First-principles data

At the rev-vdW-DF2 level, Ba4BiTaO8 (Cmmm) (remark: doubtful) shows a hole eff. mass (directional harmonic avg.) of 0.685 m_0.
According to HSE06, CaSWO6 (P3) (remark: doubtful) has a hole eff. mass (directional harmonic avg.) of 5.962 m_0.
According to PBEsol+U, LiAg3TiSe3S (R3m) has a hole eff. mass (directional harmonic avg.) of 0.567 m_0, a polycrystalline shear modulus in the Voigt-Reuss-Hill approximation of 12.54 GPa, a modulus of elasticity (Hill average) of 33.45 GPa, an ω_max(Γ) of the simulation cell of 348.4 cm^-1, a ν_H of 0.334 and a longitudinal sound velocity v_l (polycrystalline) of 3.183 km s⁻¹.
At the HSE06 level, LuFCl2 (C2/c) (remark: doubtful) shows a hole eff. mass (directional harmonic avg.) of 1.372 m_0.
At the LDA level, Sr4Te3S (Pm-3m) shows a hole eff. mass (directional harmonic avg.) of 0.354 m_0.
According to LDA, KBrI2 (P63/mmc) (remark: doubtful) has a hole eff. mass (directional harmonic avg.) of 1.409 m_0.
According to SCAN+rVV10, CdSbI (P21/m) (remark: doubtful: the gap is so narrow that the bands may be inverted) has a hole eff. mass (directional harmonic avg.) of 0.186 m_0.
According to r2SCAN, ordered In0.5Al0.25Ga0.25P0.5Sb0.5 (Pm) (remark: doubtful) has a hole eff. mass (directional harmonic avg.) of 0.141 m_0.
According to PBEsol, ordered Ba0.75Ca0.25Se (Cmmm) has a hole eff. mass (directional harmonic avg.) of 0.431 m_0, a polycrystalline shear modulus in the Voigt-Reuss-Hill approximation of 24.22 GPa, a modulus of elasticity (Hill average) of 61.02 GPa, a ν_H of 0.260 and a longitudinal sound velocity v_l (polycrystalline) of 3.913 km s⁻¹.
At the r2SCAN level, Li3TaSSe3 (R3m) (remark: doubtful) shows a hole eff. mass (directional harmonic avg.) of 1.714 m_0.
At the r2SCAN+D3(BJ)-ATM level, Mg2In2S2Se3 (P-3m1) shows a hole eff. mass (directional harmonic avg.) of 0.611 m_0.
At the MS-B86bl level, the calcium magnesium sulfide CaMg2S3 (Immm) shows a hole eff. mass (directional harmonic avg.) of 0.582 m_0.
According to LDA, Al4S4TeSe (Cm) has a hole eff. mass (directional harmonic avg.) of 0.384 m_0 and an ω_max(Γ) of the simulation cell of 486.0 cm^-1.
According to PBEsol, the calcium zinc sulfide CaZn3S4 (Amm2) (remark: doubtful) has a hole eff. mass (directional harmonic avg.) of 0.516 m_0.
According to r2SCAN+rVV10, FrAgS (Cmcm) has a hole eff. mass (directional harmonic avg.) of 0.514 m_0.
According to r2SCAN, ordered In0.5Sc0.5N (I-42d) has a hole eff. mass (directional harmonic avg.) of 1.691 m_0.
According to r2SCAN+D3(BJ), Y3BiO2S4 (Cm) has a hole eff. mass (directional harmonic avg.) of 1.512 m_0.
At the r2SCAN+D3(BJ) level, ordered GaI0.5Cl0.5Br2 (P1) shows a hole eff. mass (directional harmonic avg.) of 1.184 m_0.
According to PBEsol+U, Cu2HgSiSe4 (I-42m) has a hole eff. mass (directional harmonic avg.) of 0.215 m_0.
At the HSE06 level, Sr3Sb2O8 (R-3m) (remark: doubtful) shows a hole eff. mass (directional harmonic avg.) of 3.214 m_0.
At the PBEsol level, TlAgSe (P4/nmm) (remark: doubtful: the gap is so narrow that the bands may be inverted) shows a hole eff. mass (directional harmonic avg.) of 0.608 m_0.
According to BEEF-vdW, ordered Mg0.2Cd0.2Hg0.6S (R3m) (remark: doubtful: the gap is so narrow that the bands may be inverted) has a hole eff. mass (directional harmonic avg.) of 0.139 m_0.
According to vdW-DF-cx, K2CrOCl5 (Cm) (remark: doubtful) has a hole eff. mass (directional harmonic avg.) of 8.001 m_0.
According to WC, MgLu2SiO6 (R-3) (remark: doubtful) has a hole eff. mass (directional harmonic avg.) of 0.946 m_0.
According to WC, the barium strontium sulfide Ba2SrS3 (P-3m1) has a hole eff. mass (directional harmonic avg.) of 0.515 m_0.
According to LDA, Bi4S3OCl4 (P3m1) has a hole eff. mass (directional harmonic avg.) of 0.687 m_0.
At the HISS level, the strontium calcium molybdenum oxide Sr2CaMoO6 (C2/m) (remark: doubtful) shows a hole eff. mass (directional harmonic avg.) of 2.768 m_0.
At the PBEsol level, the indium gallium aluminum phosphide InGa2Al3P6 (Pmm2) shows a hole eff. mass (directional harmonic avg.) of 0.370 m_0, a polycrystalline shear modulus in the Voigt-Reuss-Hill approximation of 45.09 GPa, a modulus of elasticity (Hill average) of 114.4 GPa, a ν_H of 0.269 and an empirically estimated Vickers hardness of 6.808 GPa.
At the r2SCAN level, InB3N4 (Pm) shows a hole eff. mass (directional harmonic avg.) of 0.359 m_0.
According to TASK, K4IBrCl2F4 (Amm2) (remark: doubtful) has a hole eff. mass (directional harmonic avg.) of 2.314 m_0.
At the rVV10 level, HfSe2Br2 (P-1) shows a hole eff. mass (directional harmonic avg.) of 1.331 m_0, a polycrystalline shear modulus in the Voigt-Reuss-Hill approximation of 14.18 GPa, a modulus of elasticity (Hill average) of 36.05 GPa, an ω_max(Γ) of the simulation cell of 292.0 cm^-1 and a ν_H of 0.271.
At the PBEsol level, CsRb3Te2 (P-4m2) shows a hole eff. mass (directional harmonic avg.) of 1.914 m_0, a polycrystalline shear modulus in the Voigt-Reuss-Hill approximation of 5.15 GPa, a modulus of elasticity (Hill average) of 13.57 GPa, a C11 of 19.13 GPa and a C12 of 9.52 GPa.